Calculated properties

## Sn2STe (space group Amm2, orthorhombic)
r²SCAN+rVV10 results
crystal density: 5.886 g/cm^3
nearest-neighbor distance averaged over all atoms: 2.730 Å
a: 4.336 Å
length of lattice vector b: 4.346 Å
cell parameter along the c axis: 11.89 Å
first-shell ⟨d⟩ at the Sn site: 2.965 Å

## SiGe3N4O2 (space group P1)
hybrid DFT (HSE06) results
remark: doubtful: two programs disagree under PBEsol
heat of formation: -0.9 eV atom⁻¹

## Tl2TeCl4I2 (space group I4/m, tetragonal)
hybrid DFT (HSE06) results
calculated band gap: 2.6 eV

## TiCo4Pt (space group F-43m), -1.5% biaxial strain in the (111) plane, other dimensions held
DFT-PBEsol results
magnetic moment per atom: 0.9 μB/atom